Simulation summary

We ran G₀W₀@PBEsol on Ni3Sc2 in I4/mmm (start: PBEsol) and found that its PBEsol+G0W0 quasiparticle lifetime of electrons 2 eV above the Fermi level is 6.1 fs, its hot-electron inelastic scattering length at 2 eV by G0W0 starting from PBEsol is 1.4 nm, its G0W0/PBEsol hot-hole lifetime at 2 eV is 2.1 fs, its inelastic mean free path λh for holes at 2 eV from one-shot GW with a PBEsol starting point is 0.2 nm and its hot-electron inelastic scattering length at 5 eV by G0W0 starting from PBEsol is 0.4 nm.
When Co2TaAl in Fm-3m is calculated with G₀W₀@PBEsol, the PBEsol+G0W0 quasiparticle lifetime of electrons 2 eV above the Fermi level is 6.3 fs, the hot-electron inelastic scattering length at 2 eV by G0W0 starting from PBEsol is 2.1 nm, the hot-electron inelastic scattering length at 5 eV by G0W0 starting from PBEsol is 1.3 nm, the G0W0/PBEsol hot-hole lifetime at 2 eV is 6.1 fs, the inelastic mean free path λh for holes at 2 eV from one-shot GW with a PBEsol starting point is 1.1 nm and the majority-to-minority electron IMFP ratio λ↑/λ↓ at 2 eV from G₀W₀ with a PBEsol starting point is 1.74.
We ran G₀W₀@PBEsol on B6Co20Ti3 in Fm-3m and found that its PBEsol+G0W0 quasiparticle lifetime of electrons 2 eV above the Fermi level is 5.2 fs, its hot-electron inelastic scattering length at 2 eV by G0W0 starting from PBEsol is 0.7 nm, its hot-electron inelastic scattering length at 5 eV by G0W0 starting from PBEsol is 0.6 nm, its G0W0/PBEsol hot-hole lifetime at 2 eV is 2.2 fs, its inelastic mean free path λh for holes at 2 eV from one-shot GW with a PBEsol starting point is 0.2 nm and its majority-to-minority electron IMFP ratio λ↑/λ↓ at 2 eV from G₀W₀ with a PBEsol starting point is 2.16.
When Ni2FeGa in Fm-3m is calculated with G₀W₀@PBEsol, the PBEsol+G0W0 quasiparticle lifetime of electrons 2 eV above the Fermi level is 2.4 fs, the hot-electron inelastic scattering length at 2 eV by G0W0 starting from PBEsol is 2.4 nm, the hot-electron inelastic scattering length at 5 eV by G0W0 starting from PBEsol is 1.3 nm, the G0W0/PBEsol hot-hole lifetime at 2 eV is 2.5 fs, the inelastic mean free path λh for holes at 2 eV from one-shot GW with a PBEsol starting point is 0.3 nm and the majority-to-minority electron IMFP ratio λ↑/λ↓ at 2 eV from G₀W₀ with a PBEsol starting point is 5.8.
When ZrRhCu2 in I4/mmm (start: PBEsol) is calculated with G₀W₀@PBEsol, the PBEsol+G0W0 quasiparticle lifetime of electrons 2 eV above the Fermi level is 12.01 fs, the hot-electron inelastic scattering length at 2 eV by G0W0 starting from PBEsol is 3.0 nm, the G0W0/PBEsol hot-hole lifetime at 2 eV is 14.6 fs, the inelastic mean free path λh for holes at 2 eV from one-shot GW with a PBEsol starting point is 3.4 nm and the hot-electron inelastic scattering length at 5 eV by G0W0 starting from PBEsol is 1.1 nm.
When CrGa2Te4 in P-3m1 is calculated with G₀W₀@PBEsol, the PBEsol+G0W0 quasiparticle lifetime of electrons 2 eV above the Fermi level is 2.1 fs, the hot-electron inelastic scattering length at 2 eV by G0W0 starting from PBEsol is 0.6 nm, the hot-electron inelastic scattering length at 5 eV by G0W0 starting from PBEsol is 0.8 nm, the G0W0/PBEsol hot-hole lifetime at 2 eV is 3.5 fs, the inelastic mean free path λh for holes at 2 eV from one-shot GW with a PBEsol starting point is 0.9 nm and the majority-to-minority electron IMFP ratio λ↑/λ↓ at 2 eV from G₀W₀ with a PBEsol starting point is 5.41.
When Ti2Si in I4/mcm (start: PBEsol) is calculated with G₀W₀@PBEsol, the PBEsol+G0W0 quasiparticle lifetime of electrons 2 eV above the Fermi level is 4.9 fs, the hot-electron inelastic scattering length at 2 eV by G0W0 starting from PBEsol is 1.3 nm, the G0W0/PBEsol hot-hole lifetime at 2 eV is 3.3 fs, the inelastic mean free path λh for holes at 2 eV from one-shot GW with a PBEsol starting point is 1.1 nm and the hot-electron inelastic scattering length at 5 eV by G0W0 starting from PBEsol is 0.3 nm.
When CrNb3S6 in P6322 is calculated with G₀W₀@PBEsol, the PBEsol+G0W0 quasiparticle lifetime of electrons 2 eV above the Fermi level is 5.8 fs, the hot-electron inelastic scattering length at 2 eV by G0W0 starting from PBEsol is 0.8 nm, the hot-electron inelastic scattering length at 5 eV by G0W0 starting from PBEsol is 0.9 nm, the G0W0/PBEsol hot-hole lifetime at 2 eV is 4.7 fs, the inelastic mean free path λh for holes at 2 eV from one-shot GW with a PBEsol starting point is 0.8 nm and the majority-to-minority electron IMFP ratio λ↑/λ↓ at 2 eV from G₀W₀ with a PBEsol starting point is 1.9.